{"formula": "scandium orthotantalate (ScTaO4)", "sg": "P2_1, monoclinic", "xc": "DFT (PBEsol)", "mean bond length between the Sc site and its 7 nearest neighbours [angstrom]": 2.157}